We ran r2SCAN on an O atom (bonded to 3 In; 3.21 Å from the defect) at an O vacancy holding one H (charge -1; as H on metal; the missing O was bonded to 1 In and 3 Ga; nearest metals Ga at 2.0 Å, Ga at 2.2 Å, Ga at 2.5 Å, In at 2.5 Å and In at 2.9 Å) in amorphous InGaZnO4 (remark: such values missed their lab check; a learned potential made the glass; metals trap two of the electrons, and in HSE06 such forms are almost never as stable as charge +1) and found that its ¹⁷O quadrupole coupling C_Q (eQV_zz/h) is 5.91 MHz and its electric-field-gradient (EFG) asymmetry η is 0.38.